DFT results

When CH3CHCH2 adsorbed on Ir(111) is calculated with RPBE//rev-vdW-DF2 (remark: the same calculation in rev-vdW-DF2 missed its lab check), the adsorption energy (negative if bound) is -0.36 eV and the formation energy (against CH4(g) and H2(g)) is 2.67 eV.

When Cu substituting for one Si atom in the top layer of the Ni/Si-terminated NiSi(111) surface (axes chosen so that b < a < c) is calculated with rev-vdW-DF2, the height of Cu above the clean surface's top atoms is -0.01 Å, the displacement of Cu from the lattice site is 0.01 Å, the distance from Cu to the nearest Si is 2.42 Å, the distance from Cu to the nearest Ni is 2.42 Å, the Bader charge of Cu is 0.06 e and the largest displacement of a host atom is 0.24 Å.

We ran HSE06-D3(BJ)//r2SCAN+rVV10 on the etch step (*O)2(*S)SiF + H(g) → (*O)(*S)SiF• + *OH (H• breaking the Si-O back bond, from the O side; S in place of one of the site's O neighbours) on α-cristobalite SiO2(101) with 4.9 single silanols per nm² (1.63 nm² cell) (remark: not checked against measurements) and found that its adsorption energy before reaction (negative if bound) is -0.04 eV, its reaction energy (from the separated reactants to the product) is 0.82 eV and its reaction energy (from the separated reactants to the product, at the best site found) is 0.59 eV.

We ran ωB97X-D3(BJ) on gaseous SiMe2(OiPr)⁻ (singlet, anion of: isopropoxodimethylsilicon) and found that its zero-point energy is 4.642 eV.

When trimethylindium adsorbed on a full inhibitor layer of butanethiol (bound by BuSH → C4H9S* + ½ H2; 5.9 per nm²), less one molecule per cell, on clean Mo(110) (simulation cell cross-section 1.54 nm²) is calculated with transition-state theory on r2SCAN+rVV10 (remark: not checked against measurements; with estimated vibrations), the log10 of the rate constant of molecular desorption in s⁻¹ (150 °C) is 12.8.

When the gas-phase ion-pair formation e⁻ + NiHBr → NiH⁺ + Br⁻ + e⁻ is calculated with PBE0-D3(BJ)//ωB97X-D3(BJ) (remark: not checked against measurements), the thermochemical threshold energy at 0 K is 8.18 eV.

When the reaction Rh(CH2CHCHCH2)(Cp)* → Rh(cyclo[CCHCHCHCH])(CH2CHCHCH2)* + H* on Rh(211) is calculated with rev-vdW-DF2 (remark: this method puts whole depositions too far uphill), the reaction energy (each species adsorbed separately) is -0.98 eV.

We ran ωB97M-V//PBE0-D3(BJ) on the gas-phase reaction Ga(SiCl3)Cl2 → GaCl2 + SiCl3 (remark: not checked against measurements) and found that its bond dissociation enthalpy at 298 K is 276.9 kJ/mol, its Gibbs energy of reaction at 298 K and 1 bar is 227 kJ/mol, its Gibbs energy of reaction at 500 K and 1 bar is 190 kJ/mol and its Gibbs energy of reaction at 700 K and 1 bar is 153 kJ/mol.

We ran RPBE at r2SCAN's lattice on a defect pair of H in an interstitial position and H in an interstitial position in alpha-Al2O3 (charge 0, Ci symmetry, local vibrational mode: the 2nd highest of 5, mainly a rattling of the whole H2 molecule) and found that its harmonic wavenumber is 1272 cm-1.

We ran ωB97M-V//ωB97X-D3(BJ) on gas-phase dissociative attachment (e + TaF5(OH2) → H2O + TaF5⁻) (remark: not checked against measurements) and found that its thermochemical threshold energy at 0 K is -0.28 eV.

When the reaction Ru(Me-amd)2(CO)2* → Ru(CH3NC(CH2)NCH3)(Me-amd)(CO)2* + H* on Ru(10-11) (Me-amd: N,N'-dimethylacetamidinate) is calculated with harmonic transition-state theory on rev-vdW-DF2 (remark: this method missed its lab check on barriers), the log10 of the forward rate constant in s⁻¹ (200 °C) is 11.3, the log10 of the forward rate constant in s⁻¹ (300 °C) is 11.6, the log10 of the forward rate constant in s⁻¹ (400 °C) is 11.9, the log10 of the backward rate constant in s⁻¹ (300 °C, per site at unit coverages) is 6.9 and the log10 of the reaction probability per collision from the gas (300 °C) is 0.0.

We ran LAK ΔSCF on r2SCAN geometries on an Al atom (bonded to 4 O at 1.77 to 1.82 Å; 2.1 Å from the defect's centre; 2.5 Å into the amorphous Al2O3 from the electrode's outer plane) at an O vacancy (3.9 Å into the amorphous Al2O3 from the electrode's outer plane) in a stack of Mo(110)–amorphous Al2O3–Mo(110) junction with O added at an areal density of 6.2 nm⁻² (remark: atoms' shifts narrowly missed their lab check; one small model of the interface; the stack has a lower, rebuilt form; includes a wider rearrangement of the stack; the shift's zero is unsure by a few tenths of an eV; the frozen core made Al's shifts 12% off in test molecules) and found that its core-level Al 2p binding-energy shift (relative to the mean line 3 to 5.5 Å from the metal in the amorphous Al2O3 without the defect) is -0.61 eV.

When the gas-phase dissociation SiH(NMe2)3 → SiH(NMe2)2 + NMe2 is calculated with r2SCAN-D4//ωB97X-D3(BJ) (remark: not checked against measurements), the bond dissociation energy at 0 K is 3.74 eV.

We ran DFT-HSE06 on a substitutional Mn impurity at the Hf site in monoclinic HfO2 (net charge +1, spin quantum number 2, approx. C1 local symmetry) (remark: the ground state is unsure) and found that its net spin on all the Hf atoms is -0.01 electrons, its net spin on all the Mn atoms is 3.04 electrons and its net spin on all the O atoms is 0.97 electrons.

We ran rev-vdW-DF2//r2SCAN+rVV10 on tetrakis(ethylmethylamido)hafnium adsorbed on a full inhibitor layer of 3-hexyne (bound by hexyne → C6H9* + ½ H2; 2.7 per nm²), less one molecule per cell, on clean Cu(111) (simulation cell cross-section 1.48 nm²) (remark: not checked against measurements) and found that its molecular adsorption energy (negative if bound) is -0.91 eV.

We ran r2SCAN + transition-state theory on hydrogen interstitial in low-density a-InGaZnO4 with a density of 4.75 g cm⁻³ (independent structural model 7 with 168 atoms) (remark: a learned potential made the glass; the activation energy is too high, to judge by measurements) and found that its activation energy of the defect's diffusivity (charge +1, 100 to 400 °C) is 1.52 eV and its log10 of the diffusivity's Arrhenius prefactor in cm²/s (charge +1, 100 to 400 °C) is -1.0.

We ran HSE06 on r2SCAN geometries on an O atom (bonded to 3 Ga at 1.83 to 1.95 Å) (the lower in coupling of 2 such) in amorphous Ga2O3 (defect-free, quenched sample 1) (remark: such values missed their lab check; a learned potential made the glass) and found that its quadrupole coupling C_Q of ¹⁷O is -4.86 MHz.

We ran r2SCAN + Boltzmann transport with a constant relaxation time on La7Os4C9 (C2/m) (r2SCAN structure, axes b < c < a) (remark: this method missed its lab check on Hall coefficients for a constant mean free path) and found that its ordinary weak-field Hall coefficient at 295 K (negative if electron-like) (averaged over directions) is 10.3 ×10⁻¹⁰ m³/C.

When (11-24)[1-100] symmetric tilt grain boundary in hcp Zr is calculated with RPBE (remark: not checked against measurements; a lower structure may exist; the work of separation may be too high; may not be converged; may depend on the cell's size; the boundary is a wide layer), the work of separation is 2.85 J/m².

When Hf0.5Zr0.5O2:(Sc,Ta) in the polar Pca2₁ phase, on 12.5% and 12.5% of cation sites respectively (stress-free, Hf12Zr12Sc4Ta4O64 SQS supercell, one configuration) is calculated with DFT (LDA) (remark: not checked against measurements), the mean optical permittivity is 5.44.

When a defect pair of a substitutional C impurity at the Si site and a N vacancy defect in beta-Si3N4 (charge -2, spin 1/2, on the N site with 3 Si at a mean 1.74 Å, about C1 symmetry, nucleus: Si with 4 N at 1.72 to 1.73 Å, 2.59 Å from the atom with the most spin) is calculated with r2SCAN on HSE06 geometries, the net spin on the atom (in its Voronoi cell) is 0.021 electrons.

When AlB2-type VB2 (P6/mmm) is calculated with DFT-PBEsol, the lattice constant a is 2.981 Å and the lattice constant c is 2.986 Å. In experiments on VB2 (P6/mmm), a = 2.998, c = 3.057 Å (AlB2 type).

We ran DD-r2SCAN on a substitutional Cr impurity at the Si site in sinoite (Si2N2O) (lowest-energy structure taken separately for each charge) (remark: not checked against measurements) and found that its transition level above valence band (0/-1) is 3.81 eV, its pressure coefficient of the transition level's height above the valence band (0/-1) is 36 meV/GPa and its pressure coefficient of the transition level's depth below the conduction band (0/-1) is 27 meV/GPa.

When silicon-doped wurtzite Al0.75Sc0.25N (6.25% of the cation sites) with 2.08% compensating cation vacancies ((0001)-oriented film at +3% biaxial strain, single Al32Sc12Si3N48 special quasirandom structure) is calculated with r2SCAN+rVV10 (remark: not checked against measurements), the static permittivity perpendicular to c (at fixed strain) is 9.80 and the static permittivity along c (at fixed strain) is 14.63.

We ran r2SCAN+rVV10//rev-vdW-DF2 on AlF2I* → AlFI* + F* on Al/Rh-terminated RhAl(110) (remark: the same calculation in rev-vdW-DF2 missed its lab check; a pose with a barely broken bond is lower) and found that its activation barrier from the adsorbed reactant is 0.67 eV.

We ran TASK on r2SCAN geometries on GaAs:Mg (F-43m, N_Mg = 3.4×10²⁰ cm⁻³, 1.56% of Ga sites) (periodic neutral impurities, r2SCAN lattice of the undoped host, spin-orbit coupling neglected) (remark: the same calculation in HSE06 missed its lab check) and found that its calculated change in the band gap on doping (between the host-like band edges) is 0.000 eV.

When the reaction Si3H8(g) + H* → Si2H5* + SiH4(g) (exchange with a surface group; the molecule's Si atom gives one of its own H atoms to the leaving group, and takes the surface's) at a surface Si atom on hydrogen-terminated Si(111) surface (slab area 1.15 nm² per cell) is calculated with HSE06-D3(BJ)//r2SCAN+rVV10 (remark: not checked against measurements), the adsorption energy before reaction (negative if bound) is -0.46 eV, the reaction energy (from the separated reactants to the separated products) is -0.53 eV, the reaction energy (from the separated reactants to the adsorbed products, before desorption) is -0.79 eV and the desorption energy of the gaseous product is 0.26 eV.

When the gas-phase reaction Al(CH3CH(CH2)CH3)I2 → Al(CH3CH(CH2)CH3)I + I is calculated with RPBE//PBE0-D3(BJ) (remark: not checked against measurements), the reaction enthalpy at 298 K is 299.1 kJ/mol.

We ran PBEsol on r2SCAN+rVV10 geometries on an Si_Al–C_N complex at the 180° domain wall lying in the (11-20) plane of wurtzite AlN (armchair IDB, pair at (0.333, 0.667, 0) and (-0.333, 0.333, 0) of nonpolar parent cell, total charge 0, DW area 107 Å²/pair, moving DW kept flat) (remark: not checked against measurements) and found that its highest overall climb for the wall to pass the defect (easier direction) is 2.249 eV, its highest overall climb for the wall to pass the defect (harder direction) is 2.283 eV and its barrier for the same area of wall without the defect is 1.873 eV.

When O interstitial in 3:1:1 (In:Ga:Zn) amorphous In-Ga-Zn oxide (at a site where it rests at charge 0 as a peroxide ion, with O bonded to Ga at 1.95 Å, Zn at 2.14 Å, In at 2.30 Å, and O bonded to Zn at 2.09 Å, In at 2.26 Å, In at 2.43 Å, Fermi level at the conduction band minimum, against ½O2) is calculated with HISS (remark: a learned potential made the glass; not checked against measurements, and a related check on crystals missed; a single hole may be bound too weakly; one site in one model; includes a lasting rearrangement of the glass), the formation energy (charge -1) is 0.04 eV.

We ran r2SCAN+rVV10//rev-vdW-DF2 on the reaction HBr* + O* → OH* + Br* on Si-terminated Mo3Si(110) (remark: not checked against measurements) and found that its reaction energy (each species adsorbed separately) is -1.11 eV.

When Sb on B's site in zinc-blende BP (F-43m) (charge +1, 1 unpaired electron, no free-carrier scattering) is calculated with PBEsol (partly with r2SCAN force constants) + T-matrix and Boltzmann transport (remark: the same calculation in r2SCAN missed its lab check on dopants that give free carriers; leaves out scattering by the defect's spin or reorientation; from a small supercell, whose images affect the defect strongly), the threshold defect concentration (lowering the lattice thermal conductivity at 300 K by 10%) is 1.6e+18 cm⁻³ and the threshold defect concentration (lowering the lattice thermal conductivity at 300 K by 50%) is 2.7e+19 cm⁻³.